DFT results

Crystal	Space group	Functional	Energy relative to the P-6m2 order with 30% unlike pairs [meV/atom]
WSSe	P3m1	PBE+D3(BJ)	-3.264